Computed values

* a-Al2O3 slab with 7.2 surface OH per nm², reaction O-H* + Mo(MeCp)(CO)2(NO) → O-Mo(CO)2(NO)* + MeCpH (Mo(MeCp)(CO)2(NO) = dicarbonyl(methylcyclopentadienyl)(nitrosyl)molybdenum) at a full inhibitor layer of aniline (bound by aniline + OH* → C6H6N* + H2O; 4.5 per nm²), less one molecule per cell,, 1.11 nm² periodic slab, gas held at 10 Pa: transition-state theory on optB88-vdW//r2SCAN+rVV10 (remark: not checked against measurements; from a constrained structure, not a true saddle; one patch of a glass that a learned potential made; the slab has a lower form; with estimated vibrations) log k (base 10, k in s⁻¹) for the surface reaction from the adsorbed state at 250 °C -35.1
* clean (100)-oriented TiN surface, reaction [C5H7O2]* + Ru(EtCp)(dmpd) → dmpd* + [C5H7O2]Ru(EtCp)* (Ru(EtCp)(dmpd) = (2,4-dimethylpentadienyl)(ethylcyclopentadienyl)ruthenium) at a full inhibitor layer of acetylacetone (enol) (bound by Hacac → C5H7O2* + ½ H2; 3.4 per nm²), 1.78 nm² periodic slab, gas held at 10 Pa: transition-state theory on optB88-vdW//r2SCAN+rVV10 (remark: not checked against measurements; from a constrained structure, not a true saddle; its electronic state is in doubt; with estimated vibrations) log k (base 10, k in s⁻¹) for the surface reaction from the adsorbed state at 250 °C -49.0
* a-HfO2 slab with 6.7 surface OH per nm², reaction Hf(NMe2)4 → Hf(NMe2)3* + NMe2* (Hf(NMe2)4 = tetrakis(dimethylamido)hafnium), 1.19 nm² periodic slab, gas held at 10 Pa: transition-state theory on HSE06-D3(BJ)//r2SCAN+rVV10 (remark: r2SCAN+rVV10 missed its lab check on sticking probabilities; includes a rearrangement of the surface; one patch of a glass that a learned potential made; with estimated vibrations) log k (base 10, k in s⁻¹) for the surface reaction from the adsorbed state at 250 °C 11.9
* amorphous SiO2 with 4.1 OH per nm², carrying the product of Ru(chd)(CO)3 → Ru(chd)(CO)2* + CO, reaction Ru(chd)(CO)2* + H2 → Ru(chd)(CO)(H2)* + CO (with the co-reactant's H-H bond parted), 1.45 nm² periodic slab, gas held at 10 Pa: transition-state theory on optB88-vdW//r2SCAN+rVV10 (remark: not checked against measurements; a higher saddle may lie on the way; one patch of a glass that a learned potential made; the precursor's own reaction is doubtful; the slab has a lower form) log k (base 10, k in s⁻¹) for the surface reaction from the adsorbed state at 250 °C -2.9